First-principles data

ωB97M-V/SMD//B3LYP-D4 with no outer waters predicts that the uncharged aqueous species [Ru(C₂H₃O₂)₃(H₂O)₃] (octahedral, doublet, ligand bound by 3 carboxyl O; ligand, in any protonation state: acetate) has an intrinsic atomic orbital partial charge on ruthenium of 1.35 e, a mean intrinsic atomic orbital charge per acetate ligand of -0.56 e, a mean IAO fragment charge per aquo ligand of 0.11 e, a net atomic charge of the most positive H from IAO population analysis of 0.431 e and an atomic spin population of ruthenium of 0.92.